* CsAgHfBr6 (#163): r²SCAN+rVV10 Br quadrupolar coupling constant CQ (absolute value) 103 MHz, highest ν_NQR(Br) 54.9 MHz
* Na3Cr2SbTe6 (C2/m): r²SCAN+rVV10 shifted to the HSE06 gap theoretical onset energy in excess of the band gap Eg 0.09 eV, lowest photon energy with direct absorption coefficient α_dir ≥ 10 μm⁻¹ 1.78 eV, direct-transition absorption coefficient α(589 nm) 22 per μm, ideal solar cell efficiency η (thickness L = 0.5 μm, direct absorption) 17.7 %
* Ba2Pt2InSn3 (#8): r2SCAN resistivity–mean free path product along the worst axis 31.5 ×10⁻¹⁶ Ω m²
* Cu2GaRuO4 (#164): r2SCAN mean Bader basin volume V_Bader of Cu 14.3 Å³, mean Bader basin volume V_Bader of Ga 7.0 Å³, mean Bader basin volume V_Bader of Ru 11.3 Å³, mean Bader basin volume V_Bader of O 10.6 Å³
* Ag2ReBr6 (#148): r²SCAN+rVV10 magnetic moment 0.00 μB/atom
* Hf4GaPN2 (#187): r2SCAN average net Bader charge per Hf atom 1.70 e, average net Bader charge per Ga atom -1.16 e, average net Bader charge per P atom -1.65 e, average net Bader charge per N atom -2.00 e
* Pt3Ag4 (#12): r2SCAN density of states at the Fermi level with spin-orbit coupling 0.41 per eV per atom
* KAcHfO4 (#107): r2SCAN theoretical direct gap Eg^dir 4.40 eV, theoretical Eg (with SOC) 4.19 eV
* NbOCl3 (#113): r²SCAN+rVV10 electron band mass 14.00 m_0
* Mn3Cr2Ge3O12 garnet: r²SCAN+U mean combined spin moment of each Mn atom and the polarization it induces 5 μ_B, mean combined spin moment of each Cr atom and the polarization it induces 3 μ_B
* defect pyrochlore PbTcO3: r2SCAN σ_abs/V for a small spherical nanoparticle in water at λ = 400–700 nm 7.7 μm²/μm³, σ_abs/V for a small spherical nanoparticle in water at λ = 700–1350 nm 12 μm²/μm³
* MgCu3Si2 (#71): r2SCAN ε2 at 0.5 eV excluding the intraband (Drude) term 78, ε2 at 0.75 eV excluding the intraband (Drude) term 53, ε2 at 1 eV excluding the intraband (Drude) term 35, ε2 at 1.25 eV excluding the intraband (Drude) term 26, ε2 at 1.5 eV excluding the intraband (Drude) term 13, ε2 at 2 eV excluding the intraband (Drude) term 7.7
* La2SiO4Te (#57): r2SCAN mean atomic volume 16.9 Å3/atom
* Na2LiCdBr5 (#36): r²SCAN+rVV10 shifted to the HSE06 gap lowest photon energy with direct absorption coefficient α_dir ≥ 1 μm⁻¹ 4.41 eV, theoretical onset energy in excess of the band gap Eg 0.28 eV, lowest photon energy with direct absorption coefficient α_dir ≥ 10 μm⁻¹ 4.97 eV, direct-transition absorption coefficient α(589 nm) 0.00 per μm, ideal solar cell efficiency η (thickness L = 0.5 μm, direct absorption) 0.0 %
* YSc7 (#71): r2SCAN resistivity–mean free path product along the worst axis 58.9 ×10⁻¹⁶ Ω m²
* PdAuF5 (#15): r²SCAN shifted to the HSE06 gap theoretical onset energy in excess of the band gap Eg 0.04 eV, lowest photon energy with direct absorption coefficient α_dir ≥ 10 μm⁻¹ 1.94 eV, direct-transition absorption coefficient α(589 nm) 46 per μm, ideal solar cell efficiency η (thickness L = 0.5 μm, direct absorption) 27.8 %